Within DD-RSH-CAM, ordered Zr0.25Ti0.75O2 [Pm] (+2.4% uniaxial strain along [010], other dimensions held) is found to have a calculated band gap of 5.15 eV.
Within AM05, Pt8Ge [I4/mmm] is found to have a calculated band gap of 0.00 eV.